Calculated properties

Al3Ir2Mn3 [P-6m2, No. 187] was studied in r²SCAN, where its magnetization M equals 1.50 Bohr magnetons per atom.
Ti3VC2N2 [Cm] was studied in GFN1-xTB (tight binding), where its volume per atom equals 8.9 Å^3/atom.
HfNbV2O8 [P2] was studied in r²SCAN, where its density of states within about 0.4 eV of the Fermi energy equals 0.322 states/eV per atom, its spin polarization near EF equals 99.94 % and its largest single-site spin moment (m_max) equals 1.515 Bohr magnetons.
Within GGA-PBEsol, Hg3Cu [P63/mmc, No. 194] is found to have a density of states within about 0.2 eV of the Fermi energy of 0.302 states/eV per atom and a structural energy difference relative to the Pm-3m form of -45.71 meV per atom.
RuTiSr2O6 [P4/mmm, No. 123] (-2.25% (001) biaxial strain) was studied in GGA-PBEsol, where its unit cell dimension a equals 3.796 Å, its unit-cell parameter c equals 7.951 Å, its theoretical density equals 6.089 g/cm^3, its mean nearest-neighbour distance equals 2.068 Å, its smallest first-neighbour distance of oxygen equals 1.898 Å and its longest center-to-vertex distance in the O coordination polyhedron equals 2.014 Å.
A sheet of TiSnF8 (-2% biaxial strain in its plane) was studied in GGA-PBE, where its electron affinity (EA) equals 6.69 eV.
Within r²SCAN+D3(BJ), RbAgO [I4/mmm] (started as I-4m2) (remark: doubtful: it includes the strain energy of another functional's geometry) is found to have a structural energy difference relative to the I4/mmm form of 0.01 meV per atom.
Within PET-OMat-S (machine-learned potential), Ge7Si5 [Cm, No. 8] (-1.2% (001) biaxial strain) is found to have a volume per atom of 21.9 Å^3/atom.